First-principles data

DFT-LDA run on ZrTi3N (space group Pm-3m), neutral Ti-on-Zr antisite, 35-atom cell finished: average DOS within approximately ±0.4 eV of the Fermi level = 0.990 states/eV per atom
r²SCAN run on V11Mo intermetallic (space group Immm, orthorhombic) finished: average DOS within approximately ±0.4 eV of the Fermi level = 1.483 states/eV per atom
DFT-LDA run on HgSbP (space group P3m1, trigonal), antimony-site germanium, sublattice concentration 1/9 finished: average DOS within approximately ±0.4 eV of the Fermi level = 0.318 states/eV per atom
r²SCAN-L run on C15 TaCr2, chromium-site niobium, sublattice concentration 1/16 finished: average DOS within approximately ±0.4 eV of the Fermi level = 0.961 states/eV per atom